1. CoCuSi4(11-20) (R-3m), 3.9 Å film: PBE density of states within about 0.2 eV of the Fermi energy 0.410 states/eV per atom